Within MS2, trigonal MoVP₂ [P3m1, No. 156] (remark: doubtful: it includes the strain energy of another functional's geometry) is found to have a ΔE relative to the P63/mmc configuration of 44.78 meV/atom.
trigonal VLiTe₂ [P3m1, No. 156] was studied in SevenNet-l3i5 (machine-learned potential), where its ΔE relative to the P63/mmc configuration equals 45.93 meV/atom.
orthorhombic CuFe₃ [Cmcm, No. 63] was studied in HSE (remark: doubtful: it includes the strain energy of another functional's geometry), where its ΔE relative to the P63/mmc configuration equals -147.7 meV/atom.
ZnMoN2 [P3m1] was studied in LAK (remark: doubtful: it includes the strain energy of another functional's geometry), where its ΔE relative to the P63/mmc configuration equals 469.0 meV/atom.
trigonal Lu₂AsTe [P3̄m1, No. 164] was studied in HSE (remark: doubtful: it includes the strain energy of another functional's geometry), where its ΔE relative to the P63/mmc configuration equals 104.3 meV/atom.
Within BEEF-vdW, trigonal Sc₂GeTe [P3̄m1, No. 164] (remark: doubtful: it includes the strain energy of another functional's geometry) is found to have a ΔE relative to the P63/mmc configuration of 138.7 meV/atom.
FeWP2 [P-6m2] was studied in LAK (remark: doubtful: it includes the strain energy of another functional's geometry), where its ΔE relative to the P63/mmc configuration equals 67.97 meV/atom.